Computed values

| Compound | System | Functional | Remark | ¹¹⁵In quadrupolar coupling constant C_Q [MHz] |
|---|---|---|---|---|
| InGaZnO4 (amorphous) | In atom (bonded to 5 O at 2.04 to 2.29 Å), melt-quench model no. 1, without defects | HSE06 on r2SCAN geometries | such values missed their lab check, which had only other elements; a learned potential made the glass | 287 |